First-principles data

[PBEsol] perovskite potassium magnesium fluoride, neutral missing K atom, simulation box of 40 atoms: computed widest gap near the Fermi level = 7.207 eV, computed gap between filled and empty levels = 0.000 eV
[vdW-DF2] SnC3Si12 (P3m1) (remark: doubtful: it includes the strain energy of another functional's geometry): energy of mixing from SnSi3 and CSi3 in the P3m1 structure = 30.31 meV/atom